At the r2SCAN meta-GGA level, a Ga atom (bonded to 4 O; 3.00 Å from the defect) at an O vacancy (charge 0; the missing O was bonded to 2 In and 1 Ga; nearest metals Ga at 1.6 Å, In at 2.2 Å, In at 2.6 Å, Ga at 3.0 Å and In at 3.6 Å) in amorphous In-Ga oxide (In:Ga = 3:1) (remark: such values missed their lab check; a learned potential made the glass; the sign means little, as η is near 1) shows a quadrupole coupling C_Q of ⁷¹Ga of 11.0 MHz and a field-gradient asymmetry η of 0.90.

At the r²SCAN on HSE06 geometries level, Cu on Si's site in alpha-quartz SiO2 (P3221) (charge -1, spin 1, about C2 symmetry) shows a net spin on all the Cu atoms of 1.08 electrons, a net spin on all the O atoms of 0.89 electrons and a net spin on all the Si atoms of 0.03 electrons.

According to transition-state theory on rev-vdW-DF2//r²SCAN+rVV10, the reaction [C4H10O3P]* + Mo(PhEt)2 → [C4H10O3P]Mo(PhEt)* + PhEt (Mo(PhEt)2 = bis(ethylbenzene)molybdenum) at a full inhibitor layer of butylphosphonic acid (bound by BuPO3H2 → PC4H10O3* + ½ H2; 5.9 per nm²), less one molecule per cell, on clean Mo(110) (surface cell area 1.54 nm², p = 10 Pa) (remark: not checked against measurements; from a constrained structure, not a true saddle; its electronic state is in doubt; the reference layer relaxed to a lower form; with estimated vibrations) has a log10 of the rate constant of the reaction from the adsorbed state in s⁻¹ (250 °C) of -38.1.

According to r2SCAN meta-GGA, an O vacancy near the interface of amorphous Al2O3 on cubic bixbyite In2O3(001) (0.1 Å into the bixbyite In2O3 from interface 2, total charge 0, reaction: the O vacancy + H2 → 2 H on its cations) (remark: one path at one site in one model; may include a change elsewhere in the stack; more than one step, with one saddle converged; only H's modes are counted; not checked against measurements) has a zero-point correction to the forward barrier (with hydrogen) of -0.145 eV, a zero-point correction to the forward barrier (with deuterium) of -0.102 eV, a zero-point correction to the reverse barrier (with hydrogen) of -0.076 eV, a zero-point correction to the reverse barrier (with deuterium) of -0.054 eV, a zero-point correction to the reaction energy (with hydrogen) of -0.069 eV and a zero-point correction to the reaction energy (with deuterium) of -0.049 eV.

According to r²SCAN-D4//ωB97X-D3(BJ), the gas-phase dissociation GaMeCl2 → GaMeCl + Cl (remark: not checked against measurements) has a bond dissociation energy at 0 K of 4.34 eV.

At the PBEsol ΔSCF on r²SCAN+rVV10 geometries level, a Ta atom (bonded to 5 F, and to 2 Ru and Al of the surface) of intact adsorbed TaF5 on bare, unpassivated (110) RuAl (coverage 1.00 × 10¹⁴ cm⁻²) (remark: not checked against measurements; less sure for a transition metal in a compound) shows a core-level Ta 4f7/2 binding-energy shift (relative to Ta bonded to 5 F in gaseous TaF5, after adding the adsorbate-free surface's work function) of -5.49 eV.

According to r²SCAN-D4//ωB97M-V, the gas-phase reaction CH3NC(CH3)NCO → CH3NCCH2 + NHCO (remark: the same calculation in ωB97M-V missed its lab check on main-group barriers) has an activation enthalpy at 298 K (one step) of 168.9 kJ/mol.

According to r2SCAN meta-GGA, an O atom (bonded to 4 Zn; 3.78 Å from the defect) at interstitial H (charge -1; as a hydroxyl; nearest metals In at 2.3 Å, Zn at 2.4 Å, Zn at 2.6 Å, In at 2.7 Å and Zn at 2.7 Å) in amorphous oxide of In and Zn in the atomic ratio 1:3 (remark: not checked against measurements; a learned potential made the glass; it may ionize in a larger cell; metals trap two of the electrons, and in HSE06 such forms are almost never as stable as charge +1; without the cell's charged background, about 0.2 eV higher per unit of positive charge; with the core hole its sign may differ) has an initial-state O 1s binding-energy shift (relative to its element's mean in the defect-free film) of 0.09 eV and an initial-state O 1s binding-energy shift (relative to the same atom without the defect) of 0.17 eV.